Computed values

[DD-RSH-CAM] MgZnO2 [Pmc21, orthorhombic], interstitial F, chemically ordered alloy (remark: a lower state may be missing; this method missed its lab check): q_min (lowest stable charge state) = -1 e
[DD-RSH-CAM] zinc-blende BP [F-43m], Au on B's site: q_min (lowest stable charge state) = -1 e
[HSE06 hybrid DFT] cristobalite-like GeSe2 [I-42d, tetragonal], interstitial Ti (remark: a lower state may be missing; a further charge may be stable; this method missed its lab check): q_min (lowest stable charge state) = -3 e
[DD-RSH-CAM] Al8SbAs7 [F-43m, cubic], interstitial P, chemically ordered alloy (remark: a lower state may be missing; a further charge may be stable; this method missed its lab check): q_min (lowest stable charge state) = -1 e
[HSE06 hybrid DFT] InAl3P4 [P-43m, cubic], W substitutional on Al, chemically ordered alloy: q_min (lowest stable charge state) = -1 e
[HSE06 hybrid DFT] stibnite Sb2S3, Ga substitutional on Sb, Wyckoff position 4c, coordinated by 5 S at an average distance of 2.70 Å (remark: a further charge may be stable; a charge may not be stable; a lower state may be missing): q_min (lowest stable charge state) = -2 e
[r2SCAN+rVV10 with HSE06 band edges] BiSbTe3 [P2/m, monoclinic], Re substitutional on Bi, chemically ordered alloy (remark: a charge may not be stable; this method missed its lab check): q_min (lowest stable charge state) = -1 e
[HSE06 hybrid DFT] GaAlSb2 [P-4m2, tetragonal], P substitutional on Ga, chemically ordered alloy: q_min (lowest stable charge state) = 0.00 e